Simulation summary

WMo2Se2Te4 (P3m1), +1% biaxial strain in the (0001) plane / r²SCAN+rVV10+SOC / atomic volume 25.0 Å³/atom
NiAs-type SnCu, (10-10) plane strained biaxially by -2.4% / HSE / mean biaxial stress (tension positive) -3.143 GPa